Crystal, Symmetry, Case, lab value, Functional, Remark, Result
tetragonal AuGeAs2, "I-42d, #122", "Ag-for-Au substitution (Ag_Au), 1 out of 8", -, MS-B86bl, -, D(E) averaged from about 0.4 eV below to about 0.4 eV above E_F 0.408 states/eV per atom
tetragonal Y2IrPd3Ga4, "P-4m2, #115", -, -, TM, -, D(E) averaged from about 0.4 eV below to about 0.4 eV above E_F 0.554 states/eV per atom
tetragonal Ir3Co5, "I4/mmm, #139", "Fe-for-Co substitution (Fe_Co) (next to 8 Co and 4 Ir), 1 out of 20", -, r2SCAN+rVV10, -, D(E) averaged from about 0.4 eV below to about 0.4 eV above E_F 1.018 states/eV per atom; spin polarization near the Fermi level -38.67 %; total magnetic moment per cell 50.01 μ_B; maximum atom-resolved spin moment 3.193 μ_B
orthorhombic ordered Zr0.5Ti0.5PtSi, "Pmc2_1, #26", "Ni-for-Pt substitution (Ni_Pt) (next to 2 Pt, 4 Si, 4 Ti and 2 Zr), 1 out of 8", -, DFT-LDA, "doubtful: the average over energy may be far from the value at the Fermi level itself, and can even change the other way", D(E) averaged from about 0.4 eV below to about 0.4 eV above E_F 0.415 states/eV per atom
orthorhombic La3Pd2Au3, "Cmcm, #63", -, -, r2SCAN-L, -, D(E) averaged from about 0.4 eV below to about 0.4 eV above E_F 0.564 states/eV per atom
FeSn2, Fmmm, -, "FeSn2 (C16 (CuAl2 type), I4/mcm): ordered moment = 1.64 μB (for Fe, 5 K)", DFT-LDA, -, D(E) averaged from about 0.4 eV below to about 0.4 eV above E_F 0.536 states/eV per atom; maximum atom-resolved spin moment 1.942 μ_B
tetragonal ScTiCu4In2, "P4/mmm, #123", "neutral In-site vacancy (V_In) (site 1 of 2), 32-atom supercell", -, HSE, -, D(E) averaged from about 0.4 eV below to about 0.4 eV above E_F 0.320 states/eV per atom
Ba2ScSnO6, Fm-3m, "Hf substituting for Sn, 1 in 4", -, GGA-PBEsol, -, D(E) averaged from about 0.4 eV below to about 0.4 eV above E_F 0.719 states/eV per atom
tetragonal NiAgAl2, "P4/mmm, #123", "neutral Ni-on-Ag antisite defect (Ni_Ag), 32-atom supercell", -, DFT-LDA, -, D(E) averaged from about 0.4 eV below to about 0.4 eV above E_F 0.303 states/eV per atom
orthorhombic Sr2PtNi3Ge4, "C222, #21", -, -, AM05, -, D(E) averaged from about 0.4 eV below to about 0.4 eV above E_F 0.583 states/eV per atom
Y6ZnTe2, P-62m, -, -, r2SCAN+SOC, -, D(E) averaged from about 0.4 eV below to about 0.4 eV above E_F 1.162 states/eV per atom
rhombohedral Zr3NO, "R-3, #148", "neutral Zr self-interstitial (Zr_i), 30-atom supercell", -, HSEsol, -, D(E) averaged from about 0.4 eV below to about 0.4 eV above E_F 0.326 states/eV per atom
C14 Laves phase KAg2, -, "Hf-for-K substitution (Hf_K), 1 out of 12", -, GGA-PBEsol, -, D(E) averaged from about 0.4 eV below to about 0.4 eV above E_F 0.376 states/eV per atom
RuPdAs, F-43m, "neutral As interstitial, 48-atom cell", -, r2SCAN+D3(BJ)-ATM, -, D(E) averaged from about 0.4 eV below to about 0.4 eV above E_F 0.377 states/eV per atom
hexagonal Pt2Si3, "P6_3/mmc, #194", "Ni-for-Pt substitution (Ni_Pt), 1 out of 16", -, r²SCAN, -, D(E) averaged from about 0.4 eV below to about 0.4 eV above E_F 0.261 states/eV per atom
rhombohedral Hf5Ga2N3, "R-3m, #166", "neutral Hf self-interstitial (Hf_i), 40-atom supercell", -, GAM, -, D(E) averaged from about 0.4 eV below to about 0.4 eV above E_F 0.366 states/eV per atom
tetragonal ordered ZrCuGe0.5Si0.5P, "P-4m2, #115", "neutral Ge-on-Si antisite defect (Ge_Si), 32-atom supercell", -, GGA-PBEsol, -, D(E) averaged from about 0.4 eV below to about 0.4 eV above E_F 0.168 states/eV per atom
monoclinic ordered W0.5Mo0.5S0.5Te1.5, "Pm, #6", -, -, r2SCAN-L, -, D(E) averaged from about 0.4 eV below to about 0.4 eV above E_F 0.306 states/eV per atom
tetragonal Sc4ZrCu5, "P4/mmm, #123", "neutral Zr-on-Sc antisite defect (Zr_Sc) (site 1 of 2), 40-atom supercell", -, r²SCAN, -, D(E) averaged from about 0.4 eV below to about 0.4 eV above E_F 0.782 states/eV per atom
tetragonal Nb2CrMn, "P4/mmm, #123", "neutral Cr-site vacancy (V_Cr), 32-atom supercell", -, HSE, -, D(E) averaged from about 0.4 eV below to about 0.4 eV above E_F 0.548 states/eV per atom
tetragonal EuAu2Ge2, "I4/mmm, #139", "neutral Eu-site vacancy (V_Eu), 25-atom supercell", -, TM, -, D(E) averaged from about 0.4 eV below to about 0.4 eV above E_F 1.367 states/eV per atom; spin polarization near the Fermi level 72.85 %; total magnetic moment per cell 27.19 μ_B; maximum atom-resolved spin moment 6.396 μ_B
monoclinic Pd7ZnSb2As2, "C2/m, #12", "Ga-for-Zn substitution (Ga_Zn), 1 out of 4", -, GGA-PBEsol, -, D(E) averaged from about 0.4 eV below to about 0.4 eV above E_F 0.436 states/eV per atom
ScNi2Si, P63/mmc, "neutral Ni vacancy, 32-atom cell", -, GGA-PBEsol, -, D(E) averaged from about 0.4 eV below to about 0.4 eV above E_F 0.550 states/eV per atom
orthorhombic RuPd7Pt, "Imm2, #44", -, -, r²SCAN, doubtful, D(E) averaged from about 0.4 eV below to about 0.4 eV above E_F 0.975 states/eV per atom; maximum atom-resolved spin moment 2.445 μ_B; formation energy referenced to the I4/mmm phases of RuPt8 and RuPd8 -10.64 meV atom⁻¹
trigonal ZrTa2Pt2Se10, "P3m1, #156", "neutral Cu interstitial (Cu_i), 45-atom supercell", -, r2SCAN+D3(BJ), -, D(E) averaged from about 0.4 eV below to about 0.4 eV above E_F 0.217 states/eV per atom
tetragonal ZrVPt6, "P4/mmm, #123", "neutral Pt-on-Zr antisite defect (Pt_Zr), 32-atom supercell", -, GGA-PBEsol, -, D(E) averaged from about 0.4 eV below to about 0.4 eV above E_F 0.835 states/eV per atom; spin polarization near the Fermi level 35.68 %; total magnetic moment per cell 3.001 μ_B; maximum atom-resolved spin moment 1.141 μ_B
tetragonal WFeIr6, "P4/mmm, #123", "Pt-for-Ir substitution (Pt_Ir) (site 2 of 2), 1 out of 24", -, r²SCAN, -, D(E) averaged from about 0.4 eV below to about 0.4 eV above E_F 0.582 states/eV per atom; total magnetic moment per cell 0.000 μ_B; maximum atom-resolved spin moment 3.442 μ_B
trigonal Hf5TaC4N2, "P-3m1, #164", -, -, HISS, -, D(E) averaged from about 0.4 eV below to about 0.4 eV above E_F 0.147 states/eV per atom
hexagonal Sc4GeN3, "P6_3/mmc, #194", -, -, r²SCAN, -, D(E) averaged from about 0.4 eV below to about 0.4 eV above E_F 0.170 states/eV per atom
tetragonal LaPdGeP, "P4/nmm, #129", -, -, HSE, -, D(E) averaged from about 0.4 eV below to about 0.4 eV above E_F 0.378 states/eV per atom
orthorhombic Sc2Pt4AlGe, "Amm2, #38", "neutral Al-on-Pt antisite defect (Al_Pt) (next to 2 Al, 1 Ge, 4 Pt and 4 Sc), 24-atom supercell", -, rSCAN, -, D(E) averaged from about 0.4 eV below to about 0.4 eV above E_F 0.320 states/eV per atom
trigonal RuCoCu2Al6, "P3m1, #156", "neutral Cu-site vacancy (V_Cu) (next to 8 Al and 3 Ru), 40-atom supercell", -, GGA-PBEsol, -, D(E) averaged from about 0.4 eV below to about 0.4 eV above E_F 0.429 states/eV per atom